Simulation summary

[r²SCAN on r²SCAN+rVV10 geometries] freestanding (001)-oriented monoclinic HfO2 (P21/c) thin film with a thickness of 6 cation layers, bare surfaces (remark: not checked against measurements): E_surf (mean of both faces) = 1.77 J/m^2, relative energy with the bulk monoclinic (P21/c) phase set to zero = 484.7 meV per cation, unsigned vacuum potential jump ΔV_vac between opposite faces = 0.00 eV
[one-shot HSE06 on r²SCAN+rVV10 orbitals and geometries] substrate-free Hf0.5Zr0.5O2 film with a thickness of 6 cation layers, cut parallel to the (011) plane of the polar Pca21 crystal, 3 H2O adsorbed per side and 1 H⁺ moved to the negative side from the positive side for every 37 Å², alternately stacked Hf and Zr planes, polar direction parallel to c (remark: not checked against measurements): E_surf (mean of both faces, relative to the crystal and free H2O at 0 K) = -0.08 J/m^2, energy above the monoclinic bulk (space group P21/c), with H2O referenced to the free molecule at 0 K = 36.1 meV per cation, E_rel of the parent crystal (reference: bulk monoclinic P21/c) = 66.1 meV per cation, ΔE_ads per cell for H2O on the clean film (negative for exothermic adsorption) = -8.453 eV
[PBEsol on r²SCAN+rVV10 geometries] slab model of the antipolar orthorhombic Pbca ZrO2 (210) surface (free-standing, 8 cation layers), indexed with a = 10.1 Å, b = 5.3 Å, c = 5.1 Å, no adsorbates (remark: not checked against measurements): E_surf (mean of both faces) = 1.50 J/m^2, relative energy with the bulk monoclinic (P21/c) phase set to zero = 475.5 meV per cation, E_rel of the parent crystal (reference: bulk monoclinic P21/c) = 41.0 meV per cation, unsigned vacuum potential jump ΔV_vac between opposite faces = 0.00 eV